Calculations on LiMgYAg in I$\bar{4}$m2 (superlattice, 3/3 stacking) with HSE06 yield a volume per atom of 22 Å3/atom.
Calculations on AgAu in P4/nmm (superlattice, 4/4 stacking) with PBEsol yield a mean density of states in a window of roughly ±0.4 eV centred on E$_F$ of 0.273 states/eV per atom.
Calculations on Pt2TeSeS2 in P3m1 (2 + 2 superlattice) with r2SCAN+D3(BJ) yield a ρ of 9.062 g/cm3, a mean nearest-neighbour distance of 2.489 angstrom, a unit-cell edge length a of 3.731 angstrom, a unit-cell parameter c of 20.09 angstrom, an average nearest-neighbor distance around Se (CN = 3) of 2.504 angstrom and an average nearest-neighbor distance around Te (CN = 3) of 2.606 angstrom.
With PBEsol, we obtain for ScRuGa in Imma a mean density of states in a window of roughly ±0.4 eV centred on E$_F$ of 0.736 states/eV per atom, an arithmetic mean of the Voigt and Reuss shear moduli of 62.23 GPa, a VRH Young's modulus of 164.1 GPa, a VRH Poisson's ratio of 0.319, a polycrystalline longitudinal sound velocity of 5.605 km s⁻¹ and a shear sound speed (polycrystalline) of 2.893 km s⁻¹.